Formula, Space group, System, Method, Result, observed
orthorhombic GaNbF₈ (gallium niobium fluoride), #65, -, HSE06+D3, calculated density 4.030 g/cm^3; average nearest-neighbor distance 1.842 angstrom; lattice constant a 5.700 angstrom; c 5.641 angstrom; mean distance between the gallium site and the 6 closest atoms 1.967 angstrom, -
orthorhombic TaNb₅P₆ (tantalum niobium phosphide), #38, -, DFT-r2SCAN, calculated density 7.209 g/cm^3; average nearest-neighbor distance 2.539 angstrom; lattice constant a 6.643 angstrom; b lattice parameter 3.329 angstrom; c 17.32 angstrom; mean distance between the phosphorus site and the 6 closest atoms 2.541 angstrom, -
GdAgO2, P63/mmc, -, DFT-PBEsol, calculated density 7.327 g/cm^3; average nearest-neighbor distance 2.095 angstrom; lattice constant a 3.564 angstrom; c 12.24 angstrom; mean distance between the silver site and the 2 closest atoms 2.026 angstrom, -
orthorhombic intermetallic MnAu₂Al, #47, -, DFT-PBEsol, calculated density 12.63 g/cm^3; average nearest-neighbor distance 2.726 angstrom; lattice constant a 3.393 angstrom; b lattice parameter 4.268 angstrom; c 4.319 angstrom; mean distance between the aluminum site and the 12 closest atoms 2.836 angstrom, -
LiGe2P3, Cc, -, DFT-r2SCAN, calculated density 3.347 g/cm^3; average nearest-neighbor distance 2.316 angstrom; lattice constant a 6.645 angstrom; b lattice parameter 11.75 angstrom; c 6.559 angstrom; interaxial angle β in the conventional cell 108.2 degrees, -
Ga3PAs2, I-4m2, -, DFT-r2SCAN, calculated density 4.934 g/cm^3; average nearest-neighbor distance 2.413 angstrom; lattice constant a 3.958 angstrom; c 16.76 angstrom; mean distance between the gallium site and the 4 closest atoms 2.422 angstrom, -
tetragonal intermetallic HfFeIr₂, #123, -, DFT-PBEsol, calculated density 17.70 g/cm^3; average nearest-neighbor distance 2.722 angstrom; lattice constant a 3.920 angstrom; c 3.778 angstrom; mean distance between the hafnium site and the 12 closest atoms 2.739 angstrom, -
LaHgSbS, R-3m, -, DFT-r2SCAN, calculated density 7.018 g/cm^3; average nearest-neighbor distance 2.845 angstrom; lattice constant a 4.750 angstrom; c 35.84 angstrom; mean distance between the mercury site and the 4 closest atoms 2.926 angstrom, -
HfTa2C, Cmmm, -, DFT-r2SCAN, calculated density 14.31 g/cm^3; average nearest-neighbor distance 2.204 angstrom; lattice constant a 4.790 angstrom; b lattice parameter 8.674 angstrom; c 3.086 angstrom; mean distance between the hafnium site and the 2 closest atoms 2.395 angstrom, -
W2AlInS8, C2/m, C2/m order with 100% unlike pairs, DFT-HSE06, calculated density 5.210 g/cm^3; average nearest-neighbor distance 2.343 angstrom; lattice constant a 15.61 angstrom; b lattice parameter 6.853 angstrom; c 11.51 angstrom; interaxial angle β in the conventional cell 127.5 degrees, -
RbBeSb, P63/mmc, -, DFT-HSE06, calculated density 4.021 g/cm^3; average nearest-neighbor distance 2.886 angstrom; lattice constant a 4.226 angstrom; c 11.55 angstrom; mean distance between the antimony site and the 3 closest atoms 2.440 angstrom, -
hexagonal close-packed Nb, -, -, DFT-r2SCAN, calculated density 8.313 g/cm^3; average nearest-neighbor distance 2.862 angstrom; lattice constant a 2.862 angstrom; c 5.234 angstrom; shortest interatomic distance involving Nb 2.862 angstrom, "Nb (cubic, Im-3m): density = 8.57 g/cm³ (298 K)"